First-principles data

formula	space group	case	theory	remark	result
Co₃Fe	P4/mmm, No. 123	neutral Fe-site vacancy (V_Fe), under iron-rich conditions	r²SCAN	-	unrelaxed E_form 2.61 eV; Δμ_tot -3.6 Bohr magnetons
Al₉Co₂	P2₁/c, No. 14	neutral Co-site vacancy (V_Co), under cobalt-rich conditions	r²SCAN	-	unrelaxed E_form 2.61 eV; Δμ_tot 0.0 Bohr magnetons
alpha-GeTa₃	-	neutral Ge-site vacancy (V_Ge), under germanium-rich conditions	r²SCAN	-	unrelaxed E_form 4.16 eV; Δμ_tot 0.0 Bohr magnetons
Bi₂O₂Se₃Sr₂	C2/m, No. 12	neutral Bi-site vacancy (V_Bi), under bismuth-rich conditions	r²SCAN	-	unrelaxed E_form 4.70 eV
Co2FeSi	Fm-3m	neutral Si vacancy, Si-rich	r²SCAN	ends as Co on Si's site beside a vacancy of Co	unrelaxed E_form 2.86 eV; Δμ_tot -1.6 Bohr magnetons
Cr₄NiS₈Zn	F-43m, No. 216	neutral Ni-site vacancy (V_Ni), under nickel-rich conditions	r²SCAN	-	unrelaxed E_form 1.86 eV; Δμ_tot 0.0 Bohr magnetons
CaGeSr	Pnma, No. 62	neutral Ge-site vacancy (V_Ge), under germanium-rich conditions	r²SCAN	-	unrelaxed E_form 3.59 eV
Sr₂GeO₄ (strontium orthogermanate)	Pna2₁, No. 33	neutral O-site vacancy (V_O), Wyckoff 4a, (x, y, z) = (0.14, 0.33, 0.61), O-rich chemical potentials	r²SCAN	-	unrelaxed E_form 4.62 eV; Δμ_tot 0.0 Bohr magnetons